{"compound": "gas-phase dissociative electron attachment e⁻ + LaH(OMe)2 → La(OMe)2⁻ + H", "method": "r2SCAN-D4//ωB97X-D3(BJ)", "remark": "not checked against measurements", "0 K thermochemical threshold energy [eV]": 2.22}
{"compound": "gas-phase electron-impact dissociative ionization CuF2 + e⁻ → F⁺ + CuF + 2e⁻", "method": "PBE0-D3(BJ)//ωB97X-D3(BJ)", "remark": "not checked against measurements", "0 K thermochemical threshold energy [eV]": 21.24}
{"compound": "production of NH2⁻ plus HfF by dissociative attachment of a free electron to vapor-phase HfF(NH2)", "method": "ωB97M-V//ωB97X-D3(BJ)", "remark": "not checked against measurements; the spin-orbit correction may lower a closed shell slightly too much", "0 K thermochemical threshold energy [eV]": 3.71}
{"compound": "production of OH⁻ plus Ti(OH)2 by dissociative attachment of a free electron to vapor-phase Ti(OH)3", "method": "CCSD(T)//ωB97X-D3(BJ)", "remark": "not checked against measurements", "0 K thermochemical threshold energy [eV]": 3.45}
{"compound": "the gas-phase dissociative ionization e⁻ + SiHF2I → SiF2I + H⁺ + 2 e⁻", "method": "ωB97M-V//ωB97X-D3(BJ)", "remark": "not checked against measurements", "0 K thermochemical threshold energy [eV]": 17.42}
{"compound": "dissociative electron attachment to gas-phase C2F5Cl yielding C2F5⁻ + Cl", "system": "parent molecule: chloropentafluoroethane", "method": "B2GP-PLYP-D3(BJ)//ωB97X-D3(BJ)", "remark": "not checked against measurements", "0 K thermochemical threshold energy [eV]": 1.69}
{"compound": "the gas-phase dissociative electron attachment e⁻ + H2S2 → HSS + H⁻", "system": "parent molecule: disulfane", "method": "B2GP-PLYP-D3(BJ)//ωB97X-D3(BJ)", "remark": "not checked against measurements", "0 K thermochemical threshold energy [eV]": 2.48}
{"compound": "gas-phase electron-impact dissociative ionization NiBr(NH2) + e⁻ → Br⁺ + Ni(NH2) + 2e⁻", "method": "PBE0-D3(BJ)//ωB97X-D3(BJ)", "remark": "not checked against measurements", "0 K thermochemical threshold energy [eV]": 15.48}
{"compound": "gas-phase dissociative electron attachment e⁻ + AuCl(CNMe) → Au(CNMe) + Cl⁻", "system": "CNMe: methyl isocyanide", "method": "CCSD(T)//ωB97X-D3(BJ)", "remark": "not checked against measurements", "0 K thermochemical threshold energy [eV]": 1.21}
{"compound": "gas-phase dissociative ionization e⁻ + GaMe2(OSiMe3) → GaMe(OSiMe3)⁺ + CH3 + 2 e⁻", "method": "PBE0-D3(BJ)//ωB97X-D3(BJ)", "remark": "not checked against measurements", "0 K thermochemical threshold energy [eV]": 9.37}
{"compound": "gas-phase dissociative electron attachment e⁻ + GeMe2(SiH3) → GeMe(SiH3) + CH3⁻", "method": "ωB97M-V//ωB97X-D3(BJ)", "remark": "not checked against measurements", "0 K thermochemical threshold energy [eV]": 2.15}
{"compound": "the gas-phase dissociative ionization e⁻ + SiH3(SMe) → SiH3 + SMe⁺ + 2 e⁻", "method": "CCSD(T)//ωB97X-D3(BJ)", "remark": "not checked against measurements", "0 K thermochemical threshold energy [eV]": 12.78}